AM05 gives TiMo3CN3 (space group P3m1) (+3.38% shear strain between [1-100] and [0001]) a N(E) within ~0.2 eV of EF of 0.317 states/eV per atom.
GGA-PBEsol predicts that CaPtZnGa (space group R3m) (on the lattice of SrPtZnGa) has a N(E) within ~0.2 eV of EF of 0.471 states/eV per atom and a ⟨vF⟩ of 5.935 10⁵ m/s.
revTPSS gives TaWRe2P4 (space group Amm2) a N(E) within ~0.2 eV of EF of 0.489 states/eV per atom.
GGA-PBE predicts that CoNiCu2 (space group Imm2) (+3% uniaxial strain along [001]) has a N(E) within ~0.2 eV of EF of 1.026 states/eV per atom, a ⟨vF⟩ of 2.555 10⁵ m/s, a spin polarization around the Fermi energy of -64.67 % and a largest single-site spin moment (m_max) of 1.581 Bohr magnetons.
revPBE predicts that HfCo3P2 (space group P6/mmm) has a N(E) within ~0.2 eV of EF of 0.834 states/eV per atom, a spin polarization around the Fermi energy of 33.98 % and a largest single-site spin moment (m_max) of 0.298 Bohr magnetons.
GGA-PBEsol predicts that Au2PdInSn4 (space group P2/m) has a N(E) within ~0.2 eV of EF of 0.419 states/eV per atom.
GGA-PBE gives RePC (space group Pmm2) a N(E) within ~0.2 eV of EF of 0.326 states/eV per atom.
RPBE gives MnFeNi2 (space group Pmmm) a N(E) within ~0.2 eV of EF of 0.826 states/eV per atom, a spin polarization around the Fermi energy of -47.84 % and a largest single-site spin moment (m_max) of 3.256 Bohr magnetons.
RPBE predicts that Ta2VC3 (space group Immm) has a N(E) within ~0.2 eV of EF of 0.427 states/eV per atom.
r²SCAN gives B2 AuZn (space group Pm-3m) (pressure: 5 GPa) a N(E) within ~0.2 eV of EF of 0.221 states/eV per atom and a ⟨vF⟩ of 15.96 10⁵ m/s.
LDA predicts that ScVMo2 (space group P2/m) (biaxial ε∥ = -1.5%, (010) plane) has a N(E) within ~0.2 eV of EF of 1.050 states/eV per atom and a ⟨vF⟩ of 3.747 10⁵ m/s.
GGA-PBE gives TiNbAl2 (space group Pmmm) (at 3 GPa) a N(E) within ~0.2 eV of EF of 0.669 states/eV per atom.